First-principles data

## Fm-3m Rb2TeCl6(111) on P63mc CdSe(10-10)
r2SCAN+rVV10 results
work of separation: 0.242 J/m²
shortest distance across: 2.84 Å
interface dipole: -1.03 eV

## tetragonal Sn (110) on tetragonal Ca₄As₂O (001)
r2SCAN+rVV10 results
remark: this method failed a lab check: work of separation
work of separation: 0.725 J/m²

## rhombohedral PdCoO₂ (011̄5) on hexagonal CdSe (101̄0)
r2SCAN+rVV10 results
remark: this method failed a lab check: work of separation
work of separation: 1.40 J/m²

## I4/mcm TiSb2(101) on P63mc CdSe(10-10)
r2SCAN+rVV10 results
remark: this method failed a lab check: work of separation
work of separation: 0.669 J/m²